Simulation summary

Ni3Si in amorphous form, melt-quenched, ferromagnetic initial moments, static lattice
functional: PBEsol + Kubo-Greenwood
remark: this method missed its lab check on glasses; one sample is partly crystalline; a learned potential made the glass
ρ0↑ with ↑ parallel to the starting moments: 180 uOhm cm
spin-resolved residual resistivity, spin antiparallel to the initial moments: 180 uOhm cm